Sn3GeSi6 (R3m), +1.12% shear strain between [0001] and [11-20] by DFT-PBEsol → minimum optical phonon frequency ω_min at the Γ point (imaginary modes negative) 39.16 1/cm